Calculated properties

| crystal | system | method | remark | Rice-Wang strengthening energy per solute atom (positive = strengthening, negative = embrittling), solute left at its as-cleaved site [eV] |
|---|---|---|---|---|
| sulfur at the sigma-3 (110) CSL twist boundary of body-centred cubic Mo | one solute atom per 0.84 nm² | RPBE | only its sign in r2SCAN was checked against measurements | -2.51 |